Computed values

crystal, space group, system, functional, remark, result
chalcopyrite ZnGeAs2, -, -, GGA-PBEsol, -, bulk modulus 68 GPa
Ca2Al3, Fdd2, -, r2SCAN meta-GGA, -, volume 24.5 Å³ per atom
Ti2Mo2CN (010) surface, "Imm2, orthorhombic", 6.3 Å film, PET-MAD-S 1.6 (machine-learned potential), -, surface energy 2.26 J/m²
Mn2Ga2Si, "P-3m1, trigonal", -, PBEsol+DMFT, -, largest lasting moment of a d shell in the paramagnet 1.703 μB; largest instantaneous moment of a d shell 2.493 μB; mass enhancement of the quasiparticles 3.763
CaCu2O3, Pmmn, "Cl substituting for O (4-fold site), 1 in 24", SevenNet-0 (machine-learned potential), -, substitution energy 1.63 eV
NiCuF6 (11-20) surface, "R-3, rhombohedral", 12.2 Å film, r2SCAN meta-GGA, "doubtful: the run may have ended in a false, metastable or unconverged electronic or spin state", ionization potential 9.25 eV
AlBN2 (11-20) surface, "R3m, rhombohedral", 4.3 Å film, r2SCAN meta-GGA, -, ionization potential 4.97 eV
Sr3Au4Cu2, C2/m, "Zn substituting for Cu, 1 in 6", BEEF-vdW, doubtful: it includes the strain energy of another functional's geometry, substitution energy -0.28 eV
ZnRhF6, "R-3, rhombohedral", "Sb-for-Rh substitution, 1 in 4", r2SCAN meta-GGA, -, lattice constant a 4.992 Å; lattice constant c 13.76 Å; mean distance from the doped site to its 6 nearest neighbours 1.893 Å; change in volume per atom 1.252 %
CaZnSiGeN4, "I-4, tetragonal", -, PBE0, -, calculated band gap 4.36 eV
NbRu3Ge2, P4/mmm, "(101) surface, 5.7 Å film", PET-OMAD-S (machine-learned potential), -, surface energy 2.02 J/m²
CaAuIn, Pnma, "(100) surface, 10.9 Å film", HSE06 hybrid DFT, -, calculated band gap 0.00 eV
HfIrAl2 (010) surface, "Cmcm, orthorhombic", 19.1 Å film, HSE06 hybrid DFT, doubtful, work function 3.53 eV
La2Zn2In (100) surface, "P4/mbm, tetragonal", 14.4 Å film, GGA-PBEsol, -, work function 2.93 eV
HfGaAl (100) surface, "P4/nmm, tetragonal", 5.8 Å film, DFT-LDA, -, surface energy 1.95 J/m²
Ti5Sb3, I4/mcm, "(101) surface, 4.8 Å film", DFT-LDA, -, density of states within about 0.2 eV of the Fermi level 1.267 states/eV per atom